First-principles data

crystal & space group & system & theory & remark & result \\
\hline
ZnSe & F-43m, No. 216 & phosphorus replacing selenium at the intrinsic stacking fault on the (111) plane, defect charge of -1 & r2SCAN meta-GGA & - & Bader charge of P at the site nearest the fault plane -0.91 e; shortest interatomic distance from P at the site adjacent to the fault plane (closest site) 2.287 angstrom; phosphorus Bader net charge away from the fault (bulk-like site) -0.90 e; nearest-neighbor distance of P far from the fault 2.284 angstrom \\
Se adatom on freestanding monolayer 1T-PtSe₂ & - & - & HSE06 hybrid DFT & depends on the cell's size; a hybrid suits the metal reservoir poorly; not checked against measurements & E_f(q = 0), referenced to bulk Se 0.72 eV; formation energy of the neutral defect under Pt-rich conditions 1.50 eV; formation energy of the neutral defect under Se-rich conditions 0.72 eV \\
a-InGaZnO₄ cooled at a rate of 270 × 10¹² K/s & - & O atom (bonded to 2 In and 2 Ga; 2.62 Å from the defect) at an O vacancy holding one H (charge -1; as H on metal; the missing O was bonded to 2 In and 2 Ga; nearest metals Ga at 1.8 Å, Ga at 2.3 Å, In at 2.5 Å, Zn at 3.4 Å and In at 3.5 Å) & r2SCAN meta-GGA & such values missed their lab check; a learned potential made the glass; the structure isn't a minimum in HSE06; it may ionize in a larger cell; metals trap two of the electrons, and in HSE06 such forms are almost never as stable as charge +1; includes a lasting rearrangement of the glass & ¹⁷O quadrupole coupling constant (C_Q) 4.09 MHz; electric field gradient asymmetry parameter 0.69 \\
B2 adsorbed on Al/Ni-terminated NiAl(110) & - & - & RPBE//rev-vdW-DF2 & the same calculation in rev-vdW-DF2 missed its lab check; the surface itself rearranges & formation energy referenced to gas-phase BH₃ and H₂ -0.15 eV \\
amorphous indium zinc oxide with an atomic In:Zn ratio of 1:2 & - & O atom (bonded to 2 In and 2 Zn; 3.92 Å from the defect) at interstitial H (charge -1; as a hydroxyl; nearest metals Zn at 2.3 Å, Zn at 2.4 Å, Zn at 2.5 Å, In at 2.8 Å and Zn at 3.0 Å) & HSE06 on r2SCAN geometries & such values missed their lab check; a learned potential made the glass; metals trap two of the electrons, and in HSE06 such forms are almost never as stable as charge +1 & ¹⁷O quadrupole coupling constant (C_Q) 2.13 MHz \\
gas-phase reaction P(NEtMe)3 → PH(NEtMe)2 + MeN=CHMe & - & - & transition-state theory on ωB97M-V//PBE0-D3(BJ) & not checked against measurements & base-10 logarithm of the high-pressure limiting rate constant (in s⁻¹) at 200 °C -17.3; base-10 logarithm of the high-pressure limiting rate constant (in s⁻¹) at 300 °C -11.9; base-10 logarithm of the high-pressure limiting rate constant (in s⁻¹) at 400 °C -8.1 \\
gas-phase dissociative ionization e⁻ + CoMe(CO)4 → Co(CO)4 + CH3⁺ + 2 e⁻ & - & - & B2GP-PLYP-D3(BJ)//ωB97X-D3(BJ) & not checked against measurements; the double hybrid and the other functionals disagree; spin-contaminated & thermodynamic threshold (T = 0 K) 12.67 eV \\
polar orthorhombic (Pca21) HfO2 with Cr on 12.5% of the cation sites and compensating vacancies on 3.12% of the O sites & - & stress-free, one quasi-random Hf28Cr4O62 cell & GGA-PBEsol & not checked against measurements & a-axis length 5.200 angstrom; unit-cell parameter b 4.988 angstrom; cell parameter c 5.039 angstrom \\
a shorted capacitor of tetragonal (P4mm) BaTiO3 (001) between Ir(001) electrodes & - & 16 cation planes thick, ending in TiO2 below and BaO above, fcc Ir strained to fit the film, abrupt single-domain model, polarized away from the top interface & PBEsol on r2SCAN+rVV10 geometries & not checked against measurements; carriers spilled into the film in r2SCAN+rVV10, so barriers and fields reflect a pinned band edge, not the interface & out-of-plane electric field in the film (negative when opposite to the polarization) -0.5 MV/cm \\
gas-phase dissociative electron attachment e⁻ + Zr(NH2)(NMe2)2 → Zr(NMe2)2 + NH2⁻ & - & - & PBE0-D3(BJ)//ωB97X-D3(BJ) & not checked against measurements; a ground state's spin is unsure & thermodynamic threshold (T = 0 K) 3.84 eV \\
cubic rocksalt (B1) AlN with magnesium and tin substituting 4.17% and 4.17% of the cations, respectively & - & zero external stress, random alloy modelled by one Al₄₄Mg₂Sn₂N₄₈ SQS & r2SCAN+rVV10 & not checked against measurements & a-axis length 4.074 angstrom \\
CuAl₂ & I4/mcm, No. 140 & copper–aluminum divacancy & RPBE + transition-state theory with r2SCAN vibrations & the same calculation in r2SCAN missed its lab check on diffusion in compounds & lg D of the migrating defect in the [001] direction (c axis), D in cm² s⁻¹, 300 °C -5.9 \\
a-SiO₂ with 4.1 OH/nm² & - & reaction O-H* + SiMe3(NEt2) → O-SiMe3* + HNEt2 (first ligand exchange), periodic surface cell, 1.45 nm² & r2SCAN+rVV10 & one patch of a glass that a learned potential made; the reference surface relaxed to a lower form; the saddle covers only a later part of the step & ZPE(TS) − ZPE(initial state of the path) 0.01 eV; zero-point vibrational contribution to the energy of the activated complex, relative to the separated reactants 0.05 eV \\
amorphous HfO2 with 6.7 OH per nm² & - & reaction O-H* + HfCl4 → O-HfCl3* + HCl at a full inhibitor layer of trimethoxy(propyl)silane (bound by Si(nPr)(OMe)3 + H* → SiC5H13O2* + CH4O; 2.5 per nm²), 1.19 nm² cell & ωB97M-V//r2SCAN+rVV10 & not checked against measurements; one patch of a glass that a learned potential made & ΔEr for non-interacting reactants going to non-interacting products -0.16 eV \\
(100) slab in vacuum with 10 cation layers cleaved from bulk α-PbO₂-type TiO₂ (space group Pbcn) & - & bare slab, Miller indices for a 4.5 × 5.5 × 4.9 Å cell & r2SCAN+rVV10 & not checked against measurements & average nearest-neighbour bond length in cation plane 1 counted inwards from the surface (mean of upper and lower faces) 1.864 angstrom; average nearest-neighbour bond length in cation plane 2 counted inwards from the surface (mean of upper and lower faces) 1.943 angstrom; average nearest-neighbour bond length in cation plane 3 counted inwards from the surface (mean of upper and lower faces) 1.943 angstrom; average nearest-neighbour bond length in cation plane 4 counted inwards from the surface (mean of upper and lower faces) 1.941 angstrom; average nearest-neighbour bond length in cation plane 5 counted inwards from the surface (mean of upper and lower faces) 1.941 angstrom \\
missing O atom near the interface of amorphous HfO₂ with amorphous In₃GaZn₂O₈ & - & 0.1 Å from interface 2 in a-HfO₂, coordinated by 2 Hf and 1 Zn & HSE06 hybrid DFT & one site in one model & net magnetic moment (spin only) in charge state 0 0.00 μ_B; shortest Zn-Hf distance across the vacancy in charge state 0 3.13 angstrom \\